Simulation summary

intermetallic Sr$_2$Mg$_{12}$Al$_7$ (P$\bar{3}$, trigonal) by DFT-r2SCAN => Sr-site V$_{zz}$ 3.31 ×10²¹ V/m², Sr-site field-gradient asymmetry parameter 0.00, abs(C$_Q$) for Sr 24.4 MHz, highest pure quadrupole resonance frequency of strontium 4.07 MHz
MgSe$_2$O$_6$F$_2$ (P$\bar{3}$, trigonal) by r²SCAN+rVV10 => O-site V$_{zz}$ 18.3 ×10²¹ V/m², O-site field-gradient asymmetry parameter 0.11, abs(C$_Q$) for O 11.3 MHz, highest pure quadrupole resonance frequency of oxygen 3.39 MHz, F-site V$_{zz}$ 24.3 ×10²¹ V/m², F-site field-gradient asymmetry parameter 0.00
KAg$_2$AsSe$_3$S (Cm, monoclinic) by r²SCAN+rVV10 => As-site V$_{zz}$ 1.66 ×10²¹ V/m², As-site field-gradient asymmetry parameter 0.56, abs(C$_Q$) for As 12.5 MHz, highest pure quadrupole resonance frequency of arsenic 6.56 MHz, S-site V$_{zz}$ 19.1 ×10²¹ V/m², S-site field-gradient asymmetry parameter 0.51
YPdCu4 (P-6m2) by DFT-r2SCAN => Y-site V$_{zz}$ 9.61 ×10²¹ V/m², Y-site field-gradient asymmetry parameter 0.00, Pd-site V$_{zz}$ -5.11 ×10²¹ V/m², Pd-site field-gradient asymmetry parameter 0.00, abs(C$_Q$) for Pd 81.6 MHz, highest pure quadrupole resonance frequency of palladium 24.5 MHz
Ca4LaMg5 (P4/mmm) by DFT-r2SCAN => La-site V$_{zz}$ -1.18 ×10²¹ V/m², La-site field-gradient asymmetry parameter 0.00, abs(C$_Q$) for La 5.88 MHz, highest pure quadrupole resonance frequency of lanthanum 1.26 MHz
ordered Rb$_2$Sn$_{0.5}$Si$_{0.5}$Te$_3$ (P1, triclinic) by r²SCAN+rVV10 => Sn-site V$_{zz}$ -10.1 ×10²¹ V/m², Sn-site field-gradient asymmetry parameter 0.94, Si-site V$_{zz}$ 2.56 ×10²¹ V/m², Si-site field-gradient asymmetry parameter 0.92
Na3Bi2InS6 (C2/m) by DFT-r2SCAN => Bi-site V$_{zz}$ 2.80 ×10²¹ V/m², Bi-site field-gradient asymmetry parameter 0.08, abs(C$_Q$) for Bi 28.6 MHz, highest pure quadrupole resonance frequency of bismuth 4.77 MHz, In-site V$_{zz}$ -1.06 ×10²¹ V/m², In-site field-gradient asymmetry parameter 0.43
intermetallic CaLaCu$_2$Ga$_2$ (P$\bar{3}$m1, trigonal) by DFT-r2SCAN => Ga-site V$_{zz}$ 7.34 ×10²¹ V/m², Ga-site field-gradient asymmetry parameter 0.00, abs(C$_Q$) for Ga 30.3 MHz, highest pure quadrupole resonance frequency of gallium 15.2 MHz
Li$_4$Mn$_3$Cr(PO$_4$)$_4$ (Pm, monoclinic) by r²SCAN+U => Cr-site V$_{zz}$ 9.15 ×10²¹ V/m², Cr-site field-gradient asymmetry parameter 0.16, abs(C$_Q$) for Cr 33.2 MHz, highest pure quadrupole resonance frequency of chromium 16.7 MHz
Rb$_4$Y$_3$ScS$_8$ (rubidium yttrium scandium sulfide) (R$\bar{3}$m, rhombohedral) by r²SCAN+rVV10 => Y-site V$_{zz}$ 2.53 ×10²¹ V/m², Y-site field-gradient asymmetry parameter 0.22, Sc-site V$_{zz}$ 0.52 ×10²¹ V/m², Sc-site field-gradient asymmetry parameter 0.00, abs(C$_Q$) for Sc 2.79 MHz, highest pure quadrupole resonance frequency of scandium 0.598 MHz
Ni5CuAl6 (Cmmm) by DFT-r2SCAN => Cu-site V$_{zz}$ -0.10 ×10²¹ V/m², Cu-site field-gradient asymmetry parameter 0.66, abs(C$_Q$) for Cu 0.513 MHz, highest pure quadrupole resonance frequency of copper 0.274 MHz
C$_5$H$_6$N$_4$OS (C2/c, monoclinic) by r²SCAN+rVV10 => O-site V$_{zz}$ -12.7 ×10²¹ V/m², O-site field-gradient asymmetry parameter 0.85, abs(C$_Q$) for O 7.89 MHz, highest pure quadrupole resonance frequency of oxygen 2.14 MHz, S-site V$_{zz}$ 19.6 ×10²¹ V/m², S-site field-gradient asymmetry parameter 0.84
intermetallic LaPd$_4$Bi (F$\bar{4}$3m, cubic) by DFT-r2SCAN => La-site V$_{zz}$ 0.00 ×10²¹ V/m², Pd-site V$_{zz}$ -10.9 ×10²¹ V/m², Pd-site field-gradient asymmetry parameter 0.00, abs(C$_Q$) for Pd 174 MHz, highest pure quadrupole resonance frequency of palladium 52.2 MHz, Bi-site V$_{zz}$ 0.00 ×10²¹ V/m²
C$_2$H$_5$KN$_3$O$_3$PS$_2$ (P$\bar{1}$, triclinic) by r²SCAN+rVV10 => K-site V$_{zz}$ 1.63 ×10²¹ V/m², K-site field-gradient asymmetry parameter 0.08, abs(C$_Q$) for K 2.38 MHz, highest pure quadrupole resonance frequency of potassium 1.19 MHz, P-site V$_{zz}$ 4.78 ×10²¹ V/m², P-site field-gradient asymmetry parameter 0.98
Sr(BH4)2 (Pbcn) by DFT-r2SCAN => Sr-site V$_{zz}$ 2.08 ×10²¹ V/m², Sr-site field-gradient asymmetry parameter 0.54, abs(C$_Q$) for Sr 15.4 MHz, highest pure quadrupole resonance frequency of strontium 2.50 MHz, B-site V$_{zz}$ 0.21 ×10²¹ V/m², B-site field-gradient asymmetry parameter 0.75
BiCrAsO6 (C2) by r²SCAN+U => Bi-site V$_{zz}$ -14.0 ×10²¹ V/m², Bi-site field-gradient asymmetry parameter 0.02, abs(C$_Q$) for Bi 143 MHz, highest pure quadrupole resonance frequency of bismuth 23.8 MHz, Cr-site V$_{zz}$ -6.79 ×10²¹ V/m², Cr-site field-gradient asymmetry parameter 0.07